Simulation summary

GGA-PBEsol gives Zn2SiO4-V [Imma] ((001) biaxial strain, ε∥ = +3%, ε⊥ = 0) an energy relative to the unstrained cell of 21.68 meV/atom and a mean in-plane stress, positive in tension of 10.96 GPa. DFT-LDA predicts that Pb3Zn3Se5Te [P3m1] has a calculated band gap of 0.5 eV. PET-MAD-S 1.6 (machine-learned potential) gives Ge4SOTe2 [Fmm2] a shear modulus (Hill average) of 10.59 GPa, a Young's modulus (Hill average) of 27.08 GPa, a Poisson's ratio (Hill average) of 0.279, a longitudinal speed of sound in a polycrystal of 2.738 km/s, a transverse speed of sound in a polycrystal of 1.517 km/s and an elastic Debye temperature of 168.2 K. GGA-PBEsol predicts that TiSi2O6 [C2] (remark: without LO-TO splitting) has a highest zone-center phonon of 1093 cm⁻¹. EV93 predicts that Tm2O2Se [P-3m1] has a density of states within about 0.2 eV of the Fermi level of 1.323 states/eV per atom, a spin polarisation near the Fermi level of -88.85 % and a largest spin moment on one atom of 1.742 μB. GGA-PBEsol predicts that Ga2AlAs3 [I-4m2] ((001) biaxial strain, ε∥ = +2.4%, ε⊥ = 0) has a calculated band gap of 0.4 eV. r²SCAN gives ScMn2In4 [I4/mmm] a calculated band gap of 0.0 eV. DFT-LDA gives Hf5ZrS3 [R3] a formation energy of -1.2 eV per atom. HSE06+BSE gives SiH3Cl [Cmc21] a binding energy of the lowest direct exciton of 1.924 eV, an energy of the lowest bright exciton of 5.061 eV and a refractive index at 589 nm with excitons of 1.719. HSE06+D3(BJ) predicts that C8H6Se2 [P21/c] (at 6 GPa) has a volume of 9 Å³ per atom. rev-vdW-DF2 predicts that TiPt2Al [P4/mmm] ((001) biaxial strain, ε∥ = -3%, ε⊥ = 0) has a density of states within about 0.2 eV of the Fermi level of 0.568 states/eV per atom, a mean Fermi velocity of 4.123 10⁵ m/s, an energy relative to the unstrained cell of 37.57 meV/atom and a mean in-plane stress, positive in tension of -14.57 GPa. HSE12s predicts that Co2NiCu [P21/m] (remark: doubtful: the run may have ended in a false, metastable or unconverged electronic or spin state) has a density of states within about 0.2 eV of the Fermi level of 0.243 states/eV per atom, a spin polarisation near the Fermi level of -19.11 % and a largest spin moment on one atom of 2.365 μB.